Calculated properties

non-crystalline HfO2 with an areal fluorine density of 6.7 atoms nm⁻², tricarbonyl(trimethylenemethane)ruthenium adsorbed on a full inhibitor layer of aniline (bound by aniline → aniline*; 3.3 per nm²), less one molecule per cell,, lateral cell area: 1.19 nm² by r2SCAN+rVV10 (remark: not checked against measurements; one patch of a glass that a learned potential made; the slab has a lower form) → non-dissociative adsorption energy (negative if bound) -0.74 eV